formula; symmetry; case; theory; remark; result; expt.
Hf2Co3Si; P63/mmc; -; HSE06; -; lowest Γ-point phonon frequency excluding acoustic modes (imaginary reported as negative) 58.69 cm⁻¹; -
intermetallic Pd2Ga; C2/m, monoclinic; -; PBEsol; -; lowest Γ-point phonon frequency excluding acoustic modes (imaginary reported as negative) 57.59 cm⁻¹; -
montroydite (HgO); Pnma, orthorhombic; uniaxial [100] strain of -1.5%; PBEsol+D3(BJ); doubtful: it relaxed to a cell whose proportions differ from the given one's by over 8%; lowest Γ-point phonon frequency excluding acoustic modes (imaginary reported as negative) 40.36 cm⁻¹; -
lead copper oxide PbCu2O2; I41/amd, tetragonal; -; PBEsol; -; lowest Γ-point phonon frequency excluding acoustic modes (imaginary reported as negative) -184.4 cm⁻¹; -
hafnium niobium oxide HfNbO4; C2/m, monoclinic; -; PET-OMat-S (machine-learned potential); -; lowest Γ-point phonon frequency excluding acoustic modes (imaginary reported as negative) 78.13 cm⁻¹; -
CaMn2NbO6; P1; -; CHGNet 0.3.0 (machine-learned potential); -; lowest Γ-point phonon frequency excluding acoustic modes (imaginary reported as negative) 115.5 cm⁻¹; -
intermetallic Ti5CrMn6; Immm, orthorhombic; -; MACE-MPA-0 (machine-learned potential); -; lowest Γ-point phonon frequency excluding acoustic modes (imaginary reported as negative) 140.0 cm⁻¹; -
cubic SrTiO3; Pm-3m; +2.4% biaxial strain in the (111) plane, other dimensions held; PBEsol; -; "lowest Γ-point phonon frequency excluding acoustic modes (imaginary reported as negative) -180.8 cm⁻¹; average ε_∞ 6.410; n_∞ (orientational average) 2.532; linear birefringence (e-ray index minus o-ray index) -0.016"; "unstrained SrTiO3 (Pm-3m): electronic permittivity 6.1 (from refractive index squared), refractive index 2.409 (single crystal, at 589 nm); unstrained SrTiO3 (phase not stated): size of the birefringence 0.0024 (single crystal, fully 18O-substituted, approximate low-temperature maximum, under 1.40 kV/cm along [110], rotating analyzer)"